Sn3In5Pt4Rh2 in Pm, #6; HSE06 hybrid DFT; enthalpy of formation: -0.53 eV atom⁻¹
A15 PdV3 in Pm-3n, #223, Cd_Pd defect, substituted fraction x = 1/8; r2SCAN-L; density of states within about 0.4 eV of the Fermi energy: 1.318 states/eV per atom
Hf2GaN in R-3m, Zr substituting for Hf, 1 in 14; HSE06 hybrid DFT (remark: doubtful: it includes the strain energy of another functional's geometry); substitution energy: -0.22 eV
Ge10Si5C in Pm, P substituting for Ge (site 3 of 10), 1 in 20; r2SCAN+SOC (remark: doubtful: it includes the strain energy of another functional's geometry); substitution energy: -0.09 eV
W2NbZrN4 in P-6m2, #187, (11-20) facet, slab thickness = 5.9 Å; r2SCAN meta-GGA; surface energy per unit area: 2.11 J m-2
ordered Ta0.5Nb0.5Mo in P4/mmm, #123; DFT (PBEsol) (remark: without LO-TO splitting); highest Γ-point phonon frequency: 260 cm-1
Pb2FeLiO6 in R3, #146, Va_Li^× defect, 40 atoms per supercell, pure elements as reference; DFT (PBEsol); formation enthalpy: 3.60 eV
RhCu2 in P-3m1; PBEsol+DMFT; largest paramagnetic-state d-shell local moment at long times: 0.177 μ_B; largest instantaneous d-shell magnetic moment: 1.247 μ_B
VTi2WC4 in C2/m, #12, (0 1 0) facet, slab thickness = 7.5 Å; DFT-LDA; density of states within about 0.2 eV of the Fermi energy: 0.463 states/eV per atom
Cd4ZnHgTe6 in P1; r2SCAN meta-GGA; harmonic average of the effective mass of holes over crystal directions: 0.183 m_e; alloy formation enthalpy from the Cc parent compounds Cd2HgTe3 and Cd2ZnTe3: 2.275 meV per atom
GaCa5Ge2 in I4/mcm, #140, Sn_Ga defect, substituted fraction x = 1/4; r2SCAN meta-GGA; length of lattice vector a: 7.771 angstrom; lattice constant c: 14.98 angstrom; mean dopant-site bond length (CN = 8): 3.351 angstrom; relative variation of the volume per atom: 0.578 %
lead disulfide in Pa-3, #205, (0 0 1) facet, slab thickness = 10.3 Å; mBEEF; valence band maximum below the vacuum level: 4.51 eV
Al8LaCa3 in R3m, #160; r2SCAN+SOC; density of states within about 0.4 eV of the Fermi energy: 0.480 states/eV per atom
titanium(I) fluoride, Br_F defect in a sheet, substituted fraction x = 1/18; r2SCAN meta-GGA; length of lattice vector a: 2.964 angstrom; thickness d from the bottommost to the topmost atom: 5.397 angstrom; mean dopant-site bond length (CN = 3): 2.649 angstrom; change in the in-plane area per atom: 0.841 %
AlCu7 in Fm-3m, #225, Pb_Al defect, substituted fraction x = 1/4; r2SCAN meta-GGA; substitution energy: 2.14 eV
Al4Cr2Zr in I4/mmm, #139, Va_Cr^× defect, simulation box of 28 atoms; MS1 (remark: doubtful: the cells may differ in a second way, such as a distortion that only some of them made, so their differences needn't come from the stated change); density of states within about 0.4 eV of the Fermi energy: 0.523 states/eV per atom